First-principles data

Formula, Space group, Functional, Remark, Energy of mixing from HfTiN2Cl2 and HfTiN2Br2 in the P21/m structure [meV/atom]
HfTiN₂BrCl, "Pm, #6", r2SCAN+rVV10, doubtful: it includes the strain energy of another functional's geometry, 2.014